LuCoC [P4_2/mmc], (100)-oriented surface, outermost layer Lu2C, subsurface Co2C and, on the other side, outermost layer Co2C, subsurface Lu2C; r2SCAN meta-GGA; average surface formation energy: 2.26 J/m^2; isotropic part of the mean tensile surface stress: 0.7 N/m
YSc4Zn5 [P4/mmm], (100)-oriented surface, outermost layer YSc4, subsurface 5 Zn and, on the other side, outermost layer 5 Zn, subsurface YSc4; r2SCAN meta-GGA; average surface formation energy: 1.57 J/m^2; isotropic part of the mean tensile surface stress: 1.2 N/m